At the r²SCAN+U+rVV10 level, UNiCl$_6$ (C2/m, monoclinic) shows a field gradient Vzz (Ni) of 2.93 ×10²¹ V/m², a field gradient's asymmetry (Ni) of 0.36, a quadrupole coupling size (Ni) of 11.5 MHz and a highest NQR line (Ni) of 5.86 MHz.

According to r²SCAN+rVV10, C$_6$H$_7$ClIN (Pca2$_1$, orthorhombic) has a field gradient Vzz (N) of 2.82 ×10²¹ V/m², a field gradient's asymmetry (N) of 0.08, a quadrupole coupling size (N) of 1.39 MHz, a highest NQR line (N) of 1.07 MHz, a field gradient Vzz (I) of 112 ×10²¹ V/m² and a field gradient's asymmetry (I) of 0.11.

At the r²SCAN level, MgBiAtO$_6$ (P312, trigonal) shows a field gradient Vzz (Bi) of -7.00 ×10²¹ V/m², a field gradient's asymmetry (Bi) of 0.00, a quadrupole coupling size (Bi) of 71.4 MHz, a highest NQR line (Bi) of 11.9 MHz, a field gradient Vzz (Mg) of 0.62 ×10²¹ V/m² and a field gradient's asymmetry (Mg) of 0.00.

According to r²SCAN, Ga$_2$Co$_6$Hf$_3$ (Im$\bar{3}$m, cubic) has a field gradient Vzz (Hf) of 3.29 ×10²¹ V/m², a field gradient's asymmetry (Hf) of 0.00, a quadrupole coupling size (Hf) of 268 MHz, a highest NQR line (Hf) of 57.4 MHz, a field gradient Vzz (Co) of -1.87 ×10²¹ V/m² and a field gradient's asymmetry (Co) of 0.39.

At the r²SCAN+rVV10 level, Y$_6$Cs$_2$N$_2$Te$_7$ (C2/m, monoclinic) shows a field gradient Vzz (Cs) of 6.77 ×10²¹ V/m², a field gradient's asymmetry (Cs) of 0.26, a quadrupole coupling size (Cs) of 0.562 MHz, a highest NQR line (Cs) of 0.120 MHz, a field gradient Vzz (N) of 1.73 ×10²¹ V/m² and a field gradient's asymmetry (N) of 0.84.

At the r²SCAN level, AlCo$_2$La$_2$ (C2/c, monoclinic) shows a field gradient Vzz (La) of -12.4 ×10²¹ V/m², a field gradient's asymmetry (La) of 0.89, a quadrupole coupling size (La) of 61.9 MHz, a highest NQR line (La) of 12.1 MHz, a field gradient Vzz (Co) of 0.79 ×10²¹ V/m² and a field gradient's asymmetry (Co) of 0.74.

At the r²SCAN level, ZnNb$_4$Ti$_4$ (I4/mmm, tetragonal) shows a field gradient Vzz (Ti) of 0.39 ×10²¹ V/m², a field gradient's asymmetry (Ti) of 0.37, a quadrupole coupling size (Ti) of 2.34 MHz, a highest NQR line (Ti) of 0.495 MHz, a field gradient Vzz (Nb) of 2.97 ×10²¹ V/m² and a field gradient's asymmetry (Nb) of 0.77.

At the r²SCAN level, Al$_5$NiMn$_4$ (P4/mmm, tetragonal) shows a field gradient Vzz (Ni) of 1.43 ×10²¹ V/m², a field gradient's asymmetry (Ni) of 0.00, a quadrupole coupling size (Ni) of 5.61 MHz and a highest NQR line (Ni) of 2.80 MHz.

At the r²SCAN+rVV10 level, NaYSe2 (R-3m) shows a field gradient Vzz (Na) of -0.087 ×10²¹ V/m², a field gradient's asymmetry (Na) of 0.00, a quadrupole coupling size (Na) of 0.220 MHz, a highest NQR line (Na) of 0.110 MHz, a field gradient Vzz (Y) of 0.68 ×10²¹ V/m² and a field gradient's asymmetry (Y) of 0.00.

According to r²SCAN, LaYNi2P2 (P-3m1) has a field gradient Vzz (La) of -8.19 ×10²¹ V/m², a field gradient's asymmetry (La) of 0.00, a quadrupole coupling size (La) of 40.8 MHz, a highest NQR line (La) of 8.74 MHz, a field gradient Vzz (Y) of -1.50 ×10²¹ V/m² and a field gradient's asymmetry (Y) of 0.00.

According to r²SCAN+U, brannerite Ti$_2$UO$_6$ has a field gradient Vzz (Ti) of -1.14 ×10²¹ V/m², a field gradient's asymmetry (Ti) of 0.57, a quadrupole coupling size (Ti) of 6.81 MHz and a highest NQR line (Ti) of 1.41 MHz.

At the r²SCAN level, NdOs2Si2 (I4/mmm) shows a field gradient Vzz (Si) of 2.56 ×10²¹ V/m² and a field gradient's asymmetry (Si) of 0.00.

At the r²SCAN+U level, FeNi$_3$La$_4$O$_{12}$ (P$\bar{1}$, triclinic) shows a field gradient Vzz (Fe) of 0.74 ×10²¹ V/m² and a field gradient's asymmetry (Fe) of 0.55.

At the r²SCAN level, gamma′-PtFe$_3$N shows a field gradient Vzz (Fe) of -3.98 ×10²¹ V/m², a field gradient's asymmetry (Fe) of 0.00, a field gradient Vzz (Pt) of 0.00 ×10²¹ V/m² and a field gradient Vzz (N) of 0.00 ×10²¹ V/m².

At the r²SCAN level, TaSbO4 (Pc) shows a field gradient Vzz (Ta) of -17.0 ×10²¹ V/m², a field gradient's asymmetry (Ta) of 0.37, a quadrupole coupling size (Ta) of 1303 MHz, a highest NQR line (Ta) of 275 MHz, a field gradient Vzz (Sb) of -26.2 ×10²¹ V/m² and a field gradient's asymmetry (Sb) of 0.13.

According to r²SCAN+rVV10, RbLiTcBr6 (P-31c) has a field gradient Vzz (Rb) of -3.05 ×10²¹ V/m², a field gradient's asymmetry (Rb) of 0.00, a quadrupole coupling size (Rb) of 9.85 MHz, a highest NQR line (Rb) of 4.93 MHz, a field gradient Vzz (Li) of 0.01 ×10²¹ V/m² and a field gradient's asymmetry (Li) of 0.03.

According to r²SCAN, Ga$_2$Fe$_2$LaC (P4/mmm, tetragonal) has a field gradient Vzz (La) of -8.56 ×10²¹ V/m², a field gradient's asymmetry (La) of 0.00, a quadrupole coupling size (La) of 42.6 MHz, a highest NQR line (La) of 9.14 MHz, a field gradient Vzz (Fe) of -4.91 ×10²¹ V/m² and a field gradient's asymmetry (Fe) of 0.54.

At the r²SCAN level, FeMnCaC$_2$ (I$\bar{4}$m2, tetragonal) shows a field gradient Vzz (Ca) of -2.57 ×10²¹ V/m², a field gradient's asymmetry (Ca) of 0.00, a quadrupole coupling size (Ca) of 2.54 MHz, a highest NQR line (Ca) of 0.544 MHz, a field gradient Vzz (Mn) of 5.85 ×10²¹ V/m² and a field gradient's asymmetry (Mn) of 0.00.

At the r²SCAN+U level, PuBrF (P4/nmm, tetragonal) shows a field gradient Vzz (Br) of -3.25 ×10²¹ V/m², a field gradient's asymmetry (Br) of 0.00, a quadrupole coupling size (Br) of 24.3 MHz, a highest NQR line (Br) of 12.1 MHz, a field gradient Vzz (F) of -0.17 ×10²¹ V/m² and a field gradient's asymmetry (F) of 0.00.

At the r²SCAN level, InNi$_2$MnN (P4/mmm, tetragonal) shows a field gradient Vzz (N) of -3.12 ×10²¹ V/m², a field gradient's asymmetry (N) of 0.00, a quadrupole coupling size (N) of 1.54 MHz and a highest NQR line (N) of 1.16 MHz.

At the r²SCAN level, Ag$_2$Mg$_5$Ba (Immm, orthorhombic) shows a field gradient Vzz (Ba) of 7.01 ×10²¹ V/m², a field gradient's asymmetry (Ba) of 0.13, a quadrupole coupling size (Ba) of 40.0 MHz, a highest NQR line (Ba) of 20.1 MHz, a field gradient Vzz (Ag) of -2.80 ×10²¹ V/m² and a field gradient's asymmetry (Ag) of 0.61.

According to r²SCAN, Fe2Pd6Ga (Fmmm) has a field gradient Vzz (Fe) of 2.22 ×10²¹ V/m², a field gradient's asymmetry (Fe) of 0.25, a field gradient Vzz (Ga) of -0.10 ×10²¹ V/m², a field gradient's asymmetry (Ga) of 0.87, a quadrupole coupling size (Ga) of 0.410 MHz and a highest NQR line (Ga) of 0.229 MHz.

According to r²SCAN, Au$_4$Ge (Cmmm, orthorhombic) has a field gradient Vzz (Ge) of 5.76 ×10²¹ V/m², a field gradient's asymmetry (Ge) of 0.07, a quadrupole coupling size (Ge) of 27.3 MHz and a highest NQR line (Ge) of 4.55 MHz.

At the r²SCAN+U level, Ti$_2$Cu$_2$La$_2$Ba$_2$O$_{11}$ (P4/mmm, tetragonal) shows a field gradient Vzz (Ba) of 3.69 ×10²¹ V/m², a field gradient's asymmetry (Ba) of 0.00, a quadrupole coupling size (Ba) of 21.0 MHz, a highest NQR line (Ba) of 10.5 MHz, a field gradient Vzz (Cu) of -11.5 ×10²¹ V/m² and a field gradient's asymmetry (Cu) of 0.00.

According to r²SCAN, PdSc$_4$C$_2$ (Cmcm, orthorhombic) has a field gradient Vzz (C) of 0.50 ×10²¹ V/m² and a field gradient's asymmetry (C) of 0.66.

At the r²SCAN level, SnAuY (P6$_3$mc, hexagonal) shows a field gradient Vzz (Y) of 0.30 ×10²¹ V/m², a field gradient's asymmetry (Y) of 0.00, a field gradient Vzz (Sn) of 9.51 ×10²¹ V/m² and a field gradient's asymmetry (Sn) of 0.00.

According to r²SCAN, AlGaZnO$_4$ (Imma, orthorhombic) has a field gradient Vzz (Zn) of 0.61 ×10²¹ V/m², a field gradient's asymmetry (Zn) of 0.57, a quadrupole coupling size (Zn) of 1.80 MHz, a highest NQR line (Zn) of 0.511 MHz, a field gradient Vzz (Ga) of -2.74 ×10²¹ V/m² and a field gradient's asymmetry (Ga) of 0.53.

According to r²SCAN, V$_3$TlO$_8$ (P2$_1$/m, monoclinic) has a field gradient Vzz (Tl) of -9.28 ×10²¹ V/m² and a field gradient's asymmetry (Tl) of 0.31.

According to r²SCAN+rVV10, C$_{20}$H$_{15}$BrO$_3$S (P2$_1$, monoclinic) has a field gradient Vzz (S) of 18.1 ×10²¹ V/m², a field gradient's asymmetry (S) of 0.88, a quadrupole coupling size (S) of 30.3 MHz, a highest NQR line (S) of 17.0 MHz, a field gradient Vzz (Br) of 76.6 ×10²¹ V/m² and a field gradient's asymmetry (Br) of 0.12.

At the r²SCAN level, NaLi$_3$N$_4$O$_{12}$ (R32, rhombohedral) shows a field gradient Vzz (Na) of -0.57 ×10²¹ V/m², a field gradient's asymmetry (Na) of 0.00, a quadrupole coupling size (Na) of 1.44 MHz, a highest NQR line (Na) of 0.722 MHz, a field gradient Vzz (Li) of -0.019 ×10²¹ V/m² and a field gradient's asymmetry (Li) of 0.90.

At the r²SCAN level, RhY$_4$ (I4$_1$/amd, tetragonal) shows a field gradient Vzz (Y) of -3.38 ×10²¹ V/m², a field gradient's asymmetry (Y) of 0.86, a field gradient Vzz (Rh) of -25.7 ×10²¹ V/m² and a field gradient's asymmetry (Rh) of 0.00.

According to r²SCAN+rVV10, Ba2AuSe (Cmcm) has a field gradient Vzz (Se) of 0.99 ×10²¹ V/m² and a field gradient's asymmetry (Se) of 0.57.